Simulation summary

compound; space group; functional; cell volume per atom [A^3/atom]
Pd2CuSn; P4/mmm; rev-vdW-DF2; 15.5